Calculated properties

Sr3Ag2In3 (Cmcm) was studied in DFT (r2SCAN), where its mean Bader basin volume (Sr) equals 22.1 Å³, its mean Bader basin volume (Ag) equals 30.5 Å³ and its mean Bader basin volume (In) equals 36.5 Å³.

SrRh$_{2}$GeP (I4mm) was studied in DFT (r2SCAN), where its mean Bader basin volume (Sr) equals 18.8 Å³, its mean Bader basin volume (Rh) equals 18.2 Å³, its mean Bader basin volume (Ge) equals 21.1 Å³ and its mean Bader basin volume (P) equals 19.4 Å³.